GeBi2Te4 (space group R3m, rhombohedral), Sb substitutional on Bi (Sb_{Bi}) (site 2 of 2), 1 in 8 by rev-vdW-DF2 -> lattice constant a 4.344 Å, lattice constant c 41.61 Å, mean distance from the doped site to its 6 nearest neighbours 3.113 Å, change in volume per atom -0.519 %